Calculations on ordered Ba$_{0.5}$Sr$_{0.5}$ZrO$_{3}$ (P4/mmm, #123) with GGA-PBEsol yield a formation energy of -3.36 eV/atom. With GGA-PBEsol, we obtain for CoRuSi$_{4}$ (P4/mmm, #123) a formation energy of -0.45 eV/atom. With GGA-PBE, we obtain for Ag$_{4}$NaSb$_{2}$ (R$\bar{3}$m, #166) a formation energy of -0.09 eV/atom. With LAK, we obtain for GeCO4 (F-43m) a formation energy of -1.07 eV/atom. Calculations on SnPbBa$_{2}$O$_{6}$ (P4/mmm, #123) with GGA-PBEsol (remark: doubtful: it includes the strain energy of another functional's geometry) yield a formation energy of -1.97 eV/atom. With SCAN, we obtain for ZnAgMn$_{6}$N$_{2}$ (P4/mmm, #123) (remark: doubtful: it includes the strain energy of another functional's geometry) a formation energy of -0.13 eV/atom. Calculations on ordered SrTi$_{0.5}$Zr$_{0.5}$O$_{3}$ (P4/mmm, #123) with r2SCAN meta-GGA yield a formation energy of -3.53 eV/atom. With PET-OMat-S (machine-learned potential), we obtain for Cu2CdTiTe4 (I-42m) a formation energy of -0.31 eV/atom.